DFT results

Hf6C (space group P-31m, #162) by DFT-r2SCAN → interband ε2 (0.5 eV) 48, interband ε2 (0.75 eV) 39, interband ε2 (1 eV) 34, interband ε2 (1.25 eV) 25, interband ε2 (1.5 eV) 23, interband ε2 (2 eV) 20
Au3InAl (space group P2_1/m, #11) by DFT-r2SCAN → interband ε2 (0.5 eV) 107, interband ε2 (0.75 eV) 90, interband ε2 (1 eV) 55, interband ε2 (1.25 eV) 35, interband ε2 (1.5 eV) 28, interband ε2 (2 eV) 17
WMoCr (space group P3m1, #156) by DFT-r2SCAN → interband ε2 (3 eV) 26, interband ε2 (5 eV) 20
VCuAl2 (space group P4/mmm, #123) by DFT-r2SCAN → interband ε2 (0.5 eV) 27, interband ε2 (0.75 eV) 46, interband ε2 (1 eV) 30, interband ε2 (1.25 eV) 19, interband ε2 (1.5 eV) 17, interband ε2 (2 eV) 18
Mg2Pd3Si (space group Cmmm, #65) by DFT-r2SCAN → interband ε2 (0.5 eV) 55, interband ε2 (0.75 eV) 40, interband ε2 (1 eV) 22, interband ε2 (1.25 eV) 13, interband ε2 (1.5 eV) 8.4, interband ε2 (2 eV) 5.3
La2Zn17 (space group R-3m, #166) by DFT-r2SCAN → interband ε2 (0.5 eV) 81, interband ε2 (0.75 eV) 60, interband ε2 (1 eV) 46, interband ε2 (1.25 eV) 40, interband ε2 (1.5 eV) 39, interband ε2 (2 eV) 37
Y3Mg4Pt4 (space group Immm, #71) by DFT-r2SCAN → interband ε2 (0.5 eV) 80, interband ε2 (0.75 eV) 58, interband ε2 (1 eV) 46, interband ε2 (1.25 eV) 32, interband ε2 (1.5 eV) 24, interband ε2 (2 eV) 16
Rh3Bi (space group Pm-3m, #221) by DFT-r2SCAN → interband ε2 (3 eV) 19, interband ε2 (5 eV) 8.3
TiVAl (space group P6_3/mmc, #194) by DFT-r2SCAN → interband ε2 (3 eV) 17, interband ε2 (5 eV) 5.8
Hf2Ru5GaSi2 (space group P4/mbm, #127) by DFT-r2SCAN → interband ε2 (0.5 eV) 30, interband ε2 (0.75 eV) 8.6, interband ε2 (1 eV) 7.5, interband ε2 (1.25 eV) 13, interband ε2 (1.5 eV) 19, interband ε2 (2 eV) 20
BaCa5Mg6 (space group Cmmm, #65) by DFT-r2SCAN → interband ε2 (0.5 eV) 56, interband ε2 (0.75 eV) 19, interband ε2 (1 eV) 15, interband ε2 (1.25 eV) 11, interband ε2 (1.5 eV) 9.1, interband ε2 (2 eV) 10
ZrBi (space group P4/nmm, #129) by r²SCAN+rVV10 → interband ε2 (0.5 eV) 18, interband ε2 (0.75 eV) 22, interband ε2 (1 eV) 18, interband ε2 (1.25 eV) 15, interband ε2 (1.5 eV) 15, interband ε2 (2 eV) 23
CoIr7 (space group Fm-3m, #225) by DFT-r2SCAN → interband ε2 (3 eV) 17, interband ε2 (5 eV) 8.4
ScTi3Ni4 (space group R-3m, #166) by DFT-r2SCAN → interband ε2 (3 eV) 19, interband ε2 (5 eV) 11
Ca4MgSn3 (space group I4/mcm, #140) by DFT-r2SCAN → interband ε2 (3 eV) 15, interband ε2 (5 eV) 5.9
MgPd4Ag (space group C2/m, #12) by DFT-r2SCAN → interband ε2 (0.5 eV) 62, interband ε2 (0.75 eV) 41, interband ε2 (1 eV) 29, interband ε2 (1.25 eV) 22, interband ε2 (1.5 eV) 19, interband ε2 (2 eV) 16
Pd7B3 (space group P63mc) by DFT-r2SCAN → interband ε2 (3 eV) 11, interband ε2 (5 eV) 7.9
Cu3Zn (space group Pmmn) by DFT-r2SCAN → interband ε2 (0.5 eV) 5.3, interband ε2 (0.75 eV) 4.9, interband ε2 (1 eV) 8.6, interband ε2 (1.25 eV) 22, interband ε2 (1.5 eV) 21, interband ε2 (2 eV) 6.3
ScFe4Zn (space group F-43m) by DFT-r2SCAN → interband ε2 (3 eV) 13, interband ε2 (5 eV) 7.7
CeTcIrSi2 (space group I-4m2, #119) by DFT-r2SCAN → interband ε2 (3 eV) 12, interband ε2 (5 eV) 9.7
In2Ga2Al (space group P4/mbm, #127) by DFT-r2SCAN → interband ε2 (0.5 eV) 203, interband ε2 (0.75 eV) 136, interband ε2 (1 eV) 71, interband ε2 (1.25 eV) 54, interband ε2 (1.5 eV) 35, interband ε2 (2 eV) 21
La2AgC2 (space group C2/c, #15) by DFT-r2SCAN → interband ε2 (3 eV) 6.0, interband ε2 (5 eV) 6.2
HfZrPd2Cu2Ga2 (space group P-4m2, #115) by DFT-r2SCAN → interband ε2 (0.5 eV) 5.9, interband ε2 (0.75 eV) 24, interband ε2 (1 eV) 29, interband ε2 (1.25 eV) 29, interband ε2 (1.5 eV) 25, interband ε2 (2 eV) 17
Ca12Ag6In (space group Im-3, #204) by DFT-r2SCAN → interband ε2 (3 eV) 4.0, interband ε2 (5 eV) 2.6
Pt3In2As (space group Cmcm, #63) by DFT-r2SCAN → interband ε2 (3 eV) 10, interband ε2 (5 eV) 7.6
Ti2InB2 (space group Cmmm, #65) by DFT-r2SCAN → interband ε2 (0.5 eV) 24, interband ε2 (0.75 eV) 26, interband ε2 (1 eV) 28, interband ε2 (1.25 eV) 26, interband ε2 (1.5 eV) 22, interband ε2 (2 eV) 18
Ca2Ir3ZnGe4 (space group P-4m2) by DFT-r2SCAN → interband ε2 (0.5 eV) 68, interband ε2 (0.75 eV) 64, interband ε2 (1 eV) 43, interband ε2 (1.25 eV) 32, interband ε2 (1.5 eV) 23, interband ε2 (2 eV) 8.7
Ca4ScNb3N8 (space group R-3m, #166) by DFT-r2SCAN → interband ε2 (3 eV) 9.3, interband ε2 (5 eV) 4.3
Ti2PdIn (space group P4/mmm, #123) by DFT-r2SCAN → interband ε2 (0.5 eV) 45, interband ε2 (0.75 eV) 32, interband ε2 (1 eV) 37, interband ε2 (1.25 eV) 29, interband ε2 (1.5 eV) 22, interband ε2 (2 eV) 20
Ca2Os2I (space group P6_3/mmc, #194) by r²SCAN+rVV10 → interband ε2 (0.5 eV) 16, interband ε2 (0.75 eV) 12, interband ε2 (1 eV) 21, interband ε2 (1.25 eV) 17, interband ε2 (1.5 eV) 7.7, interband ε2 (2 eV) 5.5
GdCo3B2 (space group P6/mmm) by DFT-r2SCAN → interband ε2 (0.5 eV) 47, interband ε2 (0.75 eV) 35, interband ε2 (1 eV) 34, interband ε2 (1.25 eV) 30, interband ε2 (1.5 eV) 28, interband ε2 (2 eV) 21
YAgAu (space group I4mm) by DFT-r2SCAN → interband ε2 (0.5 eV) 6.8, interband ε2 (0.75 eV) 7.5, interband ε2 (1 eV) 8.6, interband ε2 (1.25 eV) 13, interband ε2 (1.5 eV) 18, interband ε2 (2 eV) 21